1. rutile GeO2 (space group P42/mnm), molybdenum incorporated on the germanium sublattice, charge +1, spin 1/2, about D2h symmetry, nucleus: Mo with 6 O at 1.92 to 1.94 Å, part of the defect and with the most spin: DD-PBE0 on HSE06 geometries (remark: transition-metal guests' couplings missed their lab check; the orbital term is left out, and may be large) isotropic ⁹⁵Mo hyperfine coupling a 62.9 MHz, axial ⁹⁵Mo hyperfine coupling b (A∥ = a + 2b) 34.2 MHz
2. monoclinic ZrO2, molybdenum incorporated on the zirconium sublattice, charge 0, spin 1, about C1 symmetry, nucleus: Mo with 7 O at 2.02 to 2.21 Å, part of the defect and with the most spin: DFT-HSE06 (remark: transition-metal guests' couplings missed their lab check; the orbital term is left out, and may be large) isotropic ⁹⁵Mo hyperfine coupling a 91.5 MHz, axial ⁹⁵Mo hyperfine coupling b (A∥ = a + 2b) -9.35 MHz